Calculated properties

Task: estimate the DFT (r2SCAN) result for monoclinic K₂CaMg₅Si₈O₂₂(OH)₂ in C2, No. 5.
Answer: magnitude of the H quadrupole coupling constant 0.335 MHz and highest nuclear quadrupole resonance frequency of hydrogen 0.252 MHz

Q: What does DFT (r2SCAN) give for trigonal rubidium hexafluorogermanate?
A: The magnitude of the Ge quadrupole coupling constant is 4.32 MHz, the highest nuclear quadrupole resonance frequency of germanium is 0.720 MHz, the V_zz at the F nucleus is 13.3 ×10²¹ V/m² and the F-site field-gradient asymmetry parameter is 0.08.

Task: estimate the r2SCAN+rVV10 result for tetragonal BaEuH₂I₂ in P4mm, No. 99.
Answer: magnitude of the Eu quadrupole coupling constant 166 MHz, highest nuclear quadrupole resonance frequency of europium 49.8 MHz, V_zz at the H nucleus -0.054 ×10²¹ V/m², H-site field-gradient asymmetry parameter 0.38, magnitude of the H quadrupole coupling constant 0.0037 MHz and highest nuclear quadrupole resonance frequency of hydrogen 0.0031 MHz

Task: estimate the DFT (r2SCAN) result for tetragonal Hf₂RuZn in P4/mmm, No. 123.
Answer: magnitude of the Ru quadrupole coupling constant 18.9 MHz, highest nuclear quadrupole resonance frequency of ruthenium 5.66 MHz, V_zz at the Zn nucleus -0.82 ×10²¹ V/m², Zn-site field-gradient asymmetry parameter 0.00, magnitude of the Zn quadrupole coupling constant 2.43 MHz and highest nuclear quadrupole resonance frequency of zinc 0.730 MHz

Q: What does DFT (r2SCAN) give for Ba2Ag3GaAl4 in P-4m2?
A: The magnitude of the Ga quadrupole coupling constant is 19.1 MHz and the highest nuclear quadrupole resonance frequency of gallium is 9.57 MHz.

Task: estimate the r2SCAN+U result for trigonal RbCoSbF₆ in P3, No. 143.
Answer: magnitude of the Co quadrupole coupling constant 93.2 MHz, highest nuclear quadrupole resonance frequency of cobalt 20.0 MHz, V_zz at the Sb nucleus -19.8 ×10²¹ V/m², Sb-site field-gradient asymmetry parameter 0.00, magnitude of the Sb quadrupole coupling constant 260 MHz and highest nuclear quadrupole resonance frequency of antimony 77.9 MHz

Task: estimate the r2SCAN+rVV10 result for orthorhombic CaCuScTe₃ in Pnma, No. 62.
Answer: magnitude of the Cu quadrupole coupling constant 3.83 MHz, highest nuclear quadrupole resonance frequency of copper 1.99 MHz, V_zz at the Sc nucleus -0.79 ×10²¹ V/m², Sc-site field-gradient asymmetry parameter 0.10, magnitude of the Sc quadrupole coupling constant 4.19 MHz and highest nuclear quadrupole resonance frequency of scandium 0.897 MHz

Q: What does DFT (r2SCAN) give for rhombohedral BaSr₂Al₉ in R3̄m, No. 166?
A: The magnitude of the Sr quadrupole coupling constant is 4.20 MHz and the highest nuclear quadrupole resonance frequency of strontium is 0.699 MHz.